ordered AlP0.2As0.8 (11-20) [R3m, #160], 6.0 Å thick film by DFT (PBE) → average nearest-neighbor distance 2.432 Å, separation of the film's two opposite outermost atomic planes 4.524 Å, minimum nearest-neighbour distance 2.335 Å
Cd3S2Se [I4/mmm, #139] by PBE+D3(BJ) (remark: doubtful) → density of states within about 0.4 eV of the Fermi energy 0.095 states/eV per atom
TaNSe [P21/c], (010) surface, 5.7 Å film by DFT-LDA → γ_surf 1.13 J/m^2
SnGe [Pmma], (001) surface, 6.2 Å film, hydrogen-capped by DFT (PBE) (remark: doubtful: it includes the strain energy of another functional's geometry) → excess energy per unit surface area vs. the bulk and free H2 molecules 0.806 J/m^2
TaNbC2 [P-6m2], (11-20) surface, 9.2 Å film by DFT (r2SCAN) → density of states within about 0.2 eV of the Fermi energy 0.303 states/eV per atom
Bi2AgCoY2 [R3m, #160] by PET-OMat-S (machine-learned potential) → C44 39.38 GPa
BN [F-43m], (110) surface, 5.1 Å film by DFT (r2SCAN) → calculated bandgap energy 3.17 eV; vs measured: bulk BN (zincblende, F-43m): band gap = 6.4 eV (300 K)
NbZrO4 [P-4m2], neutral Zr interstitial, 24-atom cell, from the pure elements by MACE-MPA-0 (machine-learned potential) → formation energy 1.94 eV
zinc-blende mercury telluride (1 1 0), 4.6 Å thick film by DFT (PBEsol) → average nearest-neighbor distance 2.743 Å, separation of the film's two opposite outermost atomic planes 2.816 Å, minimum nearest-neighbour distance 2.743 Å
Al3Cu2 [R-3m, #166] by DFT (PBE) → lattice constant a 2.834 Å, c lattice constant 31.01 Å, theoretical density 4.804 g/cc, average nearest-neighbor distance 2.587 Å, minimum nearest-neighbour distance 2.583 Å
In4P3N [P-43m, #215], P_In^{0}, 32-atom simulation cell by DFT (PBEsol) → density of states within about 0.4 eV of the Fermi energy 0.067 states/eV per atom
β-silicon carbide, Sb_Si, 1 out of 27 by DFT (PBE) (remark: doubtful) → net spin magnetisation per cell 0.259 Bohr magnetons, maximum local spin moment 0.001 Bohr magnetons
ordered AlP0.5Sb0.5 [Cm, #8] by DFT (PBEsol) → calculated bandgap energy 0.72 eV
B1 scandium nitride by DFT (PBE) (remark: doubtful) → polycrystalline longitudinal sound velocity 9.655 km/s, polycrystalline transverse sound velocity 5.986 km/s, elastic Debye temperature θ_D 869.7 K; vs measured: Debye temperature = 721 K
Pt3NiSi4 [Pm, #6] by DFT-LDA (remark: doubtful: it includes the strain energy of another functional's geometry) → enthalpy of formation -0.70 eV/atom
InGaZnO4 (IGZO) [R3m, #160] by DFT (PBE) → volume 12.1 A^3/atom